DFT results

We ran PBE on cubic diamond (C) and found that its density is 3.497 g/cm³, its mean distance to the nearest neighbour is 1.547 Å, its lattice constant a is 3.573 Å and its mean distance from the C site to its 4 nearest neighbours is 1.547 Å. Experiment gives it a density of 3.52 g/cm³ (diamond, 300 K) and a = 3.567 Å (diamond, 300 K). When α-TiNBr (Pmmn, no. 59) (+1.5% biaxial strain in the (001) plane) is calculated with PBE+D3(BJ), the lowest optical phonon at the zone centre (negative if imaginary) is 69.72 cm⁻¹. We ran PBEsol on rock-salt AgCl (Fm-3m) (started as P21/m) and found that its energy relative to the rocksalt structure is 0.01 meV/atom. We ran LDA on Zn2Ta2O7 (Fd-3m) and found that its hole mass (harmonic mean over directions) is 1.208 m_e.